Simulation summary

r2SCAN+rVV10 predicts that monoclinic Ga2In2STe5 (Cm, monoclinic) has a mean electron effective mass of 0.18 m_e.

rVV10 gives trigonal AlAsSeSi (P3m1, trigonal) (remark: doubtful) a mean electron effective mass of 0.43 m_e.